First-principles data

We ran r2SCAN on VW$_{4}$C$_{5}$ [R-3m] and found that its shear modulus is 243.6 GPa and its Young's modulus is 601 GPa.
When ScZr2Si3 [Cmcm] is calculated with PBE, the shear modulus is 81 GPa and the Young's modulus is 200 GPa.
We ran r2SCAN+rVV10 on Na3SbS4 [I-42m] and found that its shear modulus is 5 GPa and its Young's modulus is 15 GPa.
We ran r2SCAN+rVV10 on KAuTe [P6$_{3}$/mmc] and found that its shear modulus is 18 GPa and its Young's modulus is 47 GPa.
When Gd4AuBi3 [Pm-3m] is calculated with r2SCAN, the shear modulus is 28 GPa and the Young's modulus is 72 GPa.
We ran r2SCAN on rock-salt ScAs [Fm-3m] and found that its shear modulus is 61 GPa and its Young's modulus is 151 GPa.
When Ba$_{2}$Ge [Pnma] is calculated with r2SCAN+rVV10, the shear modulus is 13 GPa and the Young's modulus is 33 GPa.
We ran r2SCAN on Ti$_{2}$VAl [Fm-3m] and found that its shear modulus is 62 GPa and its Young's modulus is 159 GPa.
When ZrNiAl [P-62m] is calculated with r2SCAN, the shear modulus is 77.7 GPa and the Young's modulus is 199 GPa.
When PrBeAl$_{2}$ [Cmcm] is calculated with r2SCAN, the shear modulus is 22.7 GPa and the Young's modulus is 61.9 GPa.
When CsBiS2 [R-3m] is calculated with r2SCAN+rVV10, the shear modulus is 24 GPa and the Young's modulus is 60 GPa.
We ran r2SCAN on SrPbI [P4/nmm] and found that its shear modulus is 16 GPa and its Young's modulus is 40 GPa.
We ran r2SCAN+rVV10 on Cu2IBr [P-4m2] and found that its shear modulus is 13 GPa and its Young's modulus is 36 GPa.
We ran PBE on LaNiZn [Pnma] and found that its shear modulus is 16.2 GPa and its Young's modulus is 45 GPa.
We ran r2SCAN on Mg$_{3}$Pb [Pm-3m] and found that its shear modulus is 22 GPa and its Young's modulus is 56 GPa.
When Sc$_{3}$Bi [Pm-3m] is calculated with r2SCAN, the shear modulus is 26 GPa and the Young's modulus is 68 GPa.
We ran r2SCAN on FeNiAl$_{2}$ [Fm-3m] and found that its shear modulus is 105.6 GPa and its Young's modulus is 256 GPa.
We ran r2SCAN on La$_{3}$Ni$_{2}$B$_{2}$N$_{3}$ [I4/mmm] and found that its shear modulus is 72 GPa and its Young's modulus is 186 GPa.
We ran r2SCAN on La$_{4}$Pt$_{2}$Cd$_{2}$As$_{5}$ [R-3m] and found that its shear modulus is 35 GPa and its Young's modulus is 92 GPa.
When OsIrB2 [P-6m2] is calculated with r2SCAN, the shear modulus is 124.5 GPa and the Young's modulus is 334 GPa.
When Nb$_{4}$CoP [P4/mcc] is calculated with r2SCAN, the shear modulus is 109 GPa and the Young's modulus is 278 GPa.
When Cs2MnCl6 [Fm-3m] is calculated with r2SCAN+U+rVV10, the shear modulus is 8 GPa and the Young's modulus is 21 GPa.
We ran r2SCAN on CaLa$_{4}$MgAg$_{4}$ [P4/m] and found that its shear modulus is 16 GPa and its Young's modulus is 43 GPa.
When WNBr3 [Cmc21] is calculated with r2SCAN+rVV10, the shear modulus is 7 GPa and the Young's modulus is 17 GPa.